crystal; system; theory; remark; core-level Ga 2p binding-energy shift (relative to its element's mean in the defect-free film) [eV]
am-InGaZnO4; "Ga atom (neighbours O at 1.80, 1.88 and 1.90 Å; H at 1.58 Å; nearest metal Zn at 3.23 Å; 1.58 Å from the defect) at an O vacancy holding one H (charge -1; as H on metal; the missing O was bonded to 2 Ga and 1 Zn; nearest metals Zn at 1.6 Å, Ga at 1.8 Å, Ga at 1.9 Å, Zn at 3.2 Å and In at 3.3 Å)"; HSE06 ΔSCF on r²SCAN geometries; "not checked against measurements; a learned potential made the glass; it may ionize in a larger cell; metals trap two of the electrons, and in HSE06 such forms are almost never as stable as charge +1; without the cell's charged background, about 0.2 eV higher per unit of positive charge"; -0.13